Computed values

formula; system; theory; remark; O 1s binding energy shift in the initial-state approximation, relative to the O mean in the pristine film [eV]; change in the atom's initial-state O 1s binding energy on introducing the defect [eV]
amorphous InGaZnO4; "O atom (bonded to 2 In, 1 Ga and 1 Zn; 3.46 Å from the defect) at interstitial H (charge -1; as H on metal; nearest metals Zn at 1.6 Å, Zn at 1.7 Å, In at 3.2 Å, In at 3.2 Å and Ga at 3.3 Å)"; r2SCAN meta-GGA; "not checked against measurements; a learned potential made the glass; usually not the lowest form at this charge; without the cell's charged background, about 0.2 eV higher per unit of positive charge; with the core hole its sign may differ"; -0.15; 0.18